First-principles data

Y4In2O (#11), (001) facet / r2SCAN+rVV10 / E_vac − E_F: 3.73 eV